First-principles data

Formula	Case	Functional	Nearest-neighbor Cd-Te distance (charge state +2) [angstrom]	Displacement of Cd from the lattice site in charge state +2 [angstrom]
2H-MoTe₂	Cd_Mo	r2SCAN+rVV10	2.83	0.41